Calculated properties

According to DFT-r2SCAN, a Ga atom (bonded to 4 O; 2.50 Å from the defect) at interstitial H (charge -1; as a hydroxyl; nearest metals Ga at 2.4 Å, Ga at 2.5 Å, Ga at 2.7 Å, Ga at 2.8 Å and In at 3.2 Å) in amorphous indium-gallium oxide (1:2 In:Ga) (remark: such values missed their lab check; a learned potential made the glass; it may ionize in a larger cell; metals trap two of the electrons, and in HSE06 such forms are almost never as stable as charge +1) has a ⁷¹Ga quadrupolar coupling constant C_Q of -14.8 MHz and a quadrupole asymmetry parameter η of 0.52. At the LAK on r²SCAN geometries level, a Ga atom (bonded to 4 O; 2.63 Å from the defect) at interstitial H (charge -1; as a hydroxyl; nearest metals Ga at 2.5 Å, Ga at 2.6 Å, Ga at 2.6 Å, In at 2.8 Å and In at 2.8 Å) in a-In–Ga–Zn–O with cation ratio In:Ga:Zn = 3:2:1 (remark: such values missed their lab check; a learned potential made the glass; it may ionize in a larger cell; metals trap two of the electrons, and in HSE06 such forms are almost never as stable as charge +1; includes a lasting rearrangement of the glass) shows a ⁷¹Ga quadrupolar coupling constant C_Q of -18.5 MHz. According to r²SCAN with semicore states, a Ga atom (bonded to 4 O at 1.81 to 1.89 Å) in amorphous indium-gallium oxide (1:5 In:Ga) (defect-free quenched configuration #7) (remark: such values missed their lab check; a learned potential made the glass) has a ⁷¹Ga quadrupolar coupling constant C_Q of 36.5 MHz. At the LAK on r²SCAN geometries level, a Ga atom (bonded to 4 O; 3.84 Å from the defect) at an O vacancy with one H 2.9 Å away (charge -1; as H on metal; the missing O was bonded to 3 Ga; the metals nearest to the vacant site are Ga at 1.5 Å, Ga at 1.6 Å, Ga at 2.1 Å, Ga at 3.1 Å and Ga at 3.5 Å) in amorphous gallium-zinc oxide (5:1 Ga:Zn) (remark: such values missed their lab check; a learned potential made the glass; metals trap two of the electrons) shows a ⁷¹Ga quadrupolar coupling constant C_Q of -17.5 MHz. At the HSE06 on r²SCAN geometries level, a Ga atom (bonded to 4 O; to 5 O without the defect; 2.13 Å from the defect) at an O vacancy (charge +2; the missing O was bonded to 2 In, 1 Ga and 1 Zn; nearest metals Ga at 2.1 Å, In at 2.3 Å, Zn at 2.6 Å, In at 3.1 Å and Zn at 3.3 Å) in a-In–Ga–Zn–O with cation ratio In:Ga:Zn = 1:2:1 (remark: such values missed their lab check; a learned potential made the glass) shows a ⁷¹Ga quadrupolar coupling constant C_Q of -19.2 MHz. At the DFT-r2SCAN level, a Ga atom (bonded to 5 O; 2.37 Å from the defect) at interstitial H (charge -1; as H on metal; nearest metals Zn at 1.7 Å, Zn at 1.9 Å, In at 2.3 Å, Ga at 2.4 Å and Zn at 3.1 Å) in a-In–Ga–Zn–O with cation ratio In:Ga:Zn = 5:1:3 (remark: such values missed their lab check; a learned potential made the glass; usually not the lowest form at this charge) shows a ⁷¹Ga quadrupolar coupling constant C_Q of 21.1 MHz and a quadrupole asymmetry parameter η of 0.89. At the LAK on r²SCAN geometries level, a Ga atom (bonded to 4 O; 3.42 Å from the defect) at interstitial H (charge -1; as a hydroxyl; nearest metals Zn at 2.4 Å, Zn at 2.4 Å, Zn at 2.6 Å, Zn at 2.7 Å and Zn at 3.2 Å) in amorphous gallium-zinc oxide (1:1 Ga:Zn) (remark: such values missed their lab check; a learned potential made the glass; metals trap two of the electrons; includes a lasting rearrangement of the glass) shows a ⁷¹Ga quadrupolar coupling constant C_Q of 16.0 MHz. At the LAK on r²SCAN geometries level, a Ga atom (bonded to 4 O; 2.84 Å from the defect) at an O vacancy holding two H (charge +2; as one H on metal and a hydroxyl; the missing O was bonded to 1 In and 2 Ga; nearest metals Ga at 1.8 Å, Ga at 2.0 Å, In at 2.6 Å, In at 3.3 Å and In at 3.3 Å) in amorphous indium-gallium oxide (2:1 In:Ga) (remark: such values missed their lab check; a learned potential made the glass; includes a lasting rearrangement of the glass) shows a ⁷¹Ga quadrupolar coupling constant C_Q of 14.8 MHz. At the LAK on r²SCAN geometries level, a Ga atom (bonded to 4 O; 3.78 Å from the defect) at interstitial H (charge -1; as H on metal; nearest metals Zn at 1.6 Å, Ga at 1.7 Å, Zn at 3.0 Å, Ga at 3.2 Å and In at 3.3 Å) in a-InGaZnO4 model prepared by cooling at 3 K/ps (remark: such values missed their lab check; a learned potential made the glass; usually not the lowest form at this charge) shows a ⁷¹Ga quadrupolar coupling constant C_Q of -12.8 MHz. At the LAK on r²SCAN geometries level, a Ga atom (bonded to 6 O; to 5 O without the defect; 3.60 Å from the defect) at an O vacancy (charge +2; the missing O was bonded to 3 Ga; nearest metals Ga at 1.9 Å, Ga at 1.9 Å, Ga at 2.0 Å, Ga at 3.1 Å and Ga at 3.2 Å) in a-Ga2O3 (remark: such values missed their lab check; a learned potential made the glass; the sign means little, as η is near 1) shows a ⁷¹Ga quadrupolar coupling constant C_Q of -19.5 MHz. At the LAK on r²SCAN geometries level, a Ga atom (bonded to 4 O at 1.82 to 1.92 Å) in a-In–Ga–Zn–O with cation ratio In:Ga:Zn = 1:3:2 (defect-free quenched configuration #8) (remark: such values missed their lab check; a learned potential made the glass) shows a ⁷¹Ga quadrupolar coupling constant C_Q of 20.7 MHz. According to LAK on r²SCAN geometries, a Ga atom (bonded to 4 O; 3.29 Å from the defect) at interstitial H (charge -1; as H on metal; nearest metals In at 1.8 Å, In at 2.1 Å, In at 3.1 Å, Ga at 3.3 Å and Ga at 3.3 Å) in amorphous indium-gallium oxide (1:1 In:Ga) (remark: such values missed their lab check; a learned potential made the glass; usually not the lowest form at this charge; includes a lasting rearrangement of the glass) has a ⁷¹Ga quadrupolar coupling constant C_Q of 26.4 MHz.